DFT results

[HSE] Li2ZnGeTe4 (I-4) (remark: doubtful): electron effective mass = 0.60 electron masses